We ran DD-r²SCANH with spin-orbit coupling on BeAl2Se4 in P-42m and found that its calculated energy gap is 3.71 eV.

When ordered BeSn0.5Ge0.5P2 in I-4 is calculated with TASK, the calculated energy gap is 1.39 eV.

In the lab, AgCrO2 (R-3m) shows a band gap of 1.68 eV. We ran r2SCAN on 3R-silver chromite and found that its calculated energy gap is 1.61 eV.

We ran r2SCAN on TaMo2Si6 in C222 and found that its calculated energy gap is 0.00 eV.